DFT results

At the GGA-PBE level, Zr3VO8 (#71) (remark: doubtful) shows a mean density of states in a window of roughly ±0.4 eV centred on EF of 0.286 states/eV per atom and a spin polarisation of the electronic states near the Fermi level of 99.52 %.
At the GGA-PBEsol level, In substituting for Ag in AgCu5Sn2 (Pmm2) (1 in 4) shows a mean density of states in a window of roughly ±0.4 eV centred on EF of 0.242 states/eV per atom.
At the RPBE level, P-site O (O_P) in NbP (#194) (25% O) shows a mean density of states in a window of roughly ±0.4 eV centred on EF of 0.441 states/eV per atom.
At the GGA-PBE level, Zr5TiN6 (#47) shows a mean density of states in a window of roughly ±0.4 eV centred on EF of 0.357 states/eV per atom.
According to LDA, ScZr (#156) has a mean density of states in a window of roughly ±0.4 eV centred on EF of 1.422 states/eV per atom.
At the LDA level, the neutral Ru self-interstitial (Ru_i) in BaSrRu2O6 (#38) (30-atom cell) shows a mean density of states in a window of roughly ±0.4 eV centred on EF of 0.440 states/eV per atom.
At the LDA level, La2Zn6Ge3 (#189) shows a mean density of states in a window of roughly ±0.4 eV centred on EF of 0.197 states/eV per atom.
At the r²SCAN level, Sn2Si6C7Ge (P3m1) shows a mean density of states in a window of roughly ±0.4 eV centred on EF of 0.094 states/eV per atom.
At the rSCAN level, TaSiC2 (#186) shows a mean density of states in a window of roughly ±0.4 eV centred on EF of 0.334 states/eV per atom.
According to GGA-PBE, Mn2P2As3Cl3 (#157) has a mean density of states in a window of roughly ±0.4 eV centred on EF of 0.212 states/eV per atom, a spin polarisation of the electronic states near the Fermi level of 17.06 % and a maximum local spin moment of 3.899 Bohr magnetons.
At the GGA-PBE level, TiIr3O8 (#10) shows a mean density of states in a window of roughly ±0.4 eV centred on EF of 0.426 states/eV per atom.
At the GGA-PBEsol level, InGaBAs3 (#156) shows a mean density of states in a window of roughly ±0.4 eV centred on EF of 0.075 states/eV per atom.
According to r²SCAN, Bi-site W (W_Bi) in maslovite (PtBiTe) (12.5% W) has a mean density of states in a window of roughly ±0.4 eV centred on EF of 0.456 states/eV per atom.
According to r²SCAN, C-site O (O_C) (site 1 of 2) in Ta6C2N (#149) (1 in 6) has a mean density of states in a window of roughly ±0.4 eV centred on EF of 0.311 states/eV per atom.
At the PBE+D3 level, CaAl2Si2 (#164) shows a mean density of states in a window of roughly ±0.4 eV centred on EF of 0.134 states/eV per atom.
According to TPSS, Ti3AlCrN5 (#8) has a mean density of states in a window of roughly ±0.4 eV centred on EF of 0.376 states/eV per atom, a spin polarisation of the electronic states near the Fermi level of -3.78 % and a maximum local spin moment of 1.952 Bohr magnetons.
According to GGA-PBE, Si-site Sb (Sb_Si) (site 3 of 5) in Si5C2Ge3 (#8) (1 in 15) has a mean density of states in a window of roughly ±0.4 eV centred on EF of 0.183 states/eV per atom.
According to GGA-PBE, a neutral vacant Al site (Va_Al) (next to 8 Al and 4 Ta) in Ta2AgAl5 (#123) (32-atom cell) has a mean density of states in a window of roughly ±0.4 eV centred on EF of 0.715 states/eV per atom.
According to GGA-PBE, Be2GaTi3 (#164) has a mean density of states in a window of roughly ±0.4 eV centred on EF of 0.696 states/eV per atom.
At the GGA-PBEsol level, Zr-site Mo (Mo_Zr) in ZrTi2N3 (#164) (1 in 4) shows a mean density of states in a window of roughly ±0.4 eV centred on EF of 0.402 states/eV per atom.
According to revPBE, Cl substituting for C (next to 4 Hf and 2 Ta) in Hf4TaC5 (I4/m) (20% Cl) has a mean density of states in a window of roughly ±0.4 eV centred on EF of 0.407 states/eV per atom.
As measured, CoS2 (Pa-3) has an ordered moment of 0.882 μB (pyrite type, single crystal, for Co, 20 K, unpolarised neutron diffraction). According to GGA-PBEsol, CoS2 (Pa-3) has a mean density of states in a window of roughly ±0.4 eV centred on EF of 0.587 states/eV per atom, a spin polarisation of the electronic states near the Fermi level of 21.25 % and a maximum local spin moment of 0.681 Bohr magnetons.
According to PW91, HfZr2Ti3N6 (#156) has a mean density of states in a window of roughly ±0.4 eV centred on EF of 0.385 states/eV per atom.
At the GGA-PBE level, Ge substituting for P (site 3 of 3) in TaNb3AsP3 (Cm) (1 in 9) shows a mean density of states in a window of roughly ±0.4 eV centred on EF of 0.309 states/eV per atom.